Calculated properties

Compound; Symmetry; Case; Method; Remark; Semilocal ionisation energy [eV]; Semilocal electron affinity [eV]; experiment
Si9C9F (0001) surface; P-3m1; -; r2SCAN+rVV10; -; 8.20; 6.16; -
ordered Hg0.25Zn3.75Ga0.5Al0.5S4Cl3 (1 1 0) surface; P-4; against: water; r2SCAN+rVV10; -; 6.98; 4.83; -
orthorhombic MoO3 (0 1 0) surface; -; -; r2SCAN+rVV10; -; 8.87; 6.41; MoO3 (Pnma): ionisation energy = 9.5 eV, electron affinity = 6.4 eV
ferroelectric LiTaO3; R3c; (11-20) surface, against: InP; r2SCAN+rVV10; a learned potential puts a cut that couldn't be used 0.36 J/m² lower; 8.30; 3.96; -
Ge7Se12F4 (0 0 1) surface; P-4; -; r2SCAN+rVV10; -; 7.45; 5.51; -
MgZnAs2; Pca21; (100) surface, against: TiO2; r2SCAN+rVV10; about 0.6 eV more on a face of like energy; 4.51; 3.81; -
AlSbO4 (1 0 0) surface; I41md; -; r2SCAN+rVV10; -; 8.21; 5.82; -
BaSi2O2N2 (1 0 0) surface; Pbcn; -; r²SCAN; -; 2.56; -0.96; -